crystal, space group, system, method, result
WPI, P-6m2, at 2 GPa, PBE+D3(BJ), unit-cell edge length a 3.305 Å; unit-cell edge length c 12.11 Å; crystal density 9.909 g cm⁻³; average nearest-neighbour interatomic distance 2.608 Å; minimum first-shell coordination distance d_min of W 2.431 Å; maximum first-shell W–neighbour separation r_max 2.785 Å
MgCdZn6O8, Cm, -, PBEsol, effective mass of electrons 0.15 mₑ
LiZn, P42/mmc, -, PBE+D3(BJ), electronic density of states near the Fermi level (within about 0.4 eV) 0.302 states/eV per atom
ScBSb2, Amm2, -, PBE, electronic density of states near the Fermi level (within about 0.4 eV) 0.508 states/eV per atom